1. FeAlSi$_2$ (iron aluminum silicide) (Cmcm), (100)-oriented surface, FeAlSi$_2$ termination above FeAlSi$_2$: DFT (r2SCAN) shift of the outer Al atoms toward the vacuum, relative to the slab midplane -0.07 Å, shift of the outer Fe atoms toward the vacuum, relative to the slab midplane -0.10 Å, shift of the outer Si atoms toward the vacuum, relative to the slab midplane -0.03 Å
2. Ba$_2$CdB$_6$O$_{12}$(10-11) (R-3), O termination above O: DFT (r2SCAN) shift of the outer O atoms toward the vacuum, relative to the slab midplane -1.03 Å
3. λ-WFe$_2$(10-10), W$_2$Fe termination above 2 Fe: DFT (r2SCAN) shift of the outer W atoms toward the vacuum, relative to the slab midplane -0.32 Å, shift of the outer Fe atoms toward the vacuum, relative to the slab midplane 0.16 Å
4. titanium digermanide(11-21) (P6$_2$22), TiGe$_2$ termination above TiGe$_2$ and TiGe$_2$: DFT (r2SCAN) shift of the outer Ti atoms toward the vacuum, relative to the slab midplane -0.21 Å
5. Bi$_2$GaO$_5$ (bismuth gallium oxide) (C2/c), (001)-oriented surface, Ga termination above O: DFT (r2SCAN) shift of the outer Ga atoms toward the vacuum, relative to the slab midplane -0.93 Å
6. dichromium carbide(110) (Pnnm), Cr termination above Cr and 2 C: DFT (r2SCAN) shift of the outer Cr atoms toward the vacuum, relative to the slab midplane 0.04 Å
7. Rb$_2$SnTe$_5$ (rubidium tin telluride) (I4/mcm), (101)-oriented surface, half a plane of RbTe termination above Te: r²SCAN+rVV10 shift of the outer Te atoms toward the vacuum, relative to the slab midplane -0.54 Å, shift of the outer Rb atoms toward the vacuum, relative to the slab midplane -0.39 Å
8. Rh2CuGa (Fm-3m), (110) surface, ending in Rh2CuGa over Rh2CuGa: DFT (r2SCAN) shift of the outer Rh atoms toward the vacuum, relative to the slab midplane -0.09 Å, shift of the outer Cu atoms toward the vacuum, relative to the slab midplane 0.08 Å, shift of the outer Ga atoms toward the vacuum, relative to the slab midplane 0.01 Å
9. niobium trisulphide-I(10-2), S termination above half a plane of S, S, S, half a plane of Nb, S, S, S, half a plane of S and S: r²SCAN+rVV10 shift of the outer S atoms toward the vacuum, relative to the slab midplane -0.20 Å
10. Yb2Pb (P63/mmc), (10-10) surface, ending in YbPb over 2 Yb: DFT (r2SCAN) shift of the outer Pb atoms toward the vacuum, relative to the slab midplane -0.08 Å, shift of the outer Yb atoms toward the vacuum, relative to the slab midplane 0.18 Å
11. zirconium disilicide(111) (Fddd), Si termination above Si and Zr: DFT (r2SCAN) shift of the outer Si atoms toward the vacuum, relative to the slab midplane -0.57 Å
12. pseudocubic Si$_3$P$_4$(110) (P-43m), half a plane of SiP$_2$ termination above P: DFT (r2SCAN) shift of the outer Si atoms toward the vacuum, relative to the slab midplane -1.53 Å